Simulation summary

LaY$_3$Lu$_4$O$_{12}$ (space group #6) by HSEsol (remark: doubtful: it includes the strain energy of another functional's geometry) -> energy of mixing from LaLuO3 and YLuO3 in the Pnma structure 5.872 meV/atom
LaYLu$_2$O$_6$ (space group #31) by OFR2 (remark: doubtful: it includes the strain energy of another functional's geometry) -> energy of mixing from LaLuO3 and YLuO3 in the Pnma structure 3.967 meV/atom